* MoSi2-type Ti2Zn (space group No. 139): r2SCAN+rVV10 net magnetic moment μ 0.00 μB per atom
* rhombohedral PtSnSi (space group No. 166): r2SCAN net magnetic moment μ 0.00 μB per atom
* trigonal HfNb2C3 (space group No. 164): r2SCAN net magnetic moment μ 0.00 μB per atom
* Sb4TeS2 (space group R-3m): optB88-vdW net magnetic moment μ 0.00 μB per atom